First-principles data

Q: What does r²SCAN give for the (211) tetragonal MgAu2 surface (I4/mmm)?
A: The work function is 4.10 eV.